C1 Hf1 N1 Nb1 in R3m by GGA-PBEsol -> crystal density 11.00 g cm⁻³, average distance from each atom to its closest neighbor 2.221 Å, a-axis length 3.165 Å, c-axis lattice parameter 31.03 Å, average nearest-neighbor distance at the 6-coordinate Nb site 2.234 Å
B5 N3 Sb2 in R3m by GGA-PBEsol -> crystal density 5.452 g cm⁻³, average distance from each atom to its closest neighbor 1.804 Å, a-axis length 2.742 Å, c-axis lattice parameter 47.64 Å, average nearest-neighbor distance at the 4-coordinate Sb site 2.632 Å
In1 Li1 O1 in P4/mmm by GGA-PBEsol -> crystal density 5.764 g cm⁻³, average distance from each atom to its closest neighbor 2.150 Å, a-axis length 2.983 Å, c-axis lattice parameter 4.459 Å, average nearest-neighbor distance at the 4-coordinate Li site 2.110 Å
Ba2 Ca1 Mo1 O6 in Fm-3m, -3% biaxial strain in the (001) plane by GGA-PBE -> crystal density 5.811 g cm⁻³, average distance from each atom to its closest neighbor 2.143 Å, minimum first-shell distance around Ba 2.906 Å, maximum first-shell bond length around barium 2.977 Å, strain along the (001) plane normal 1.817 %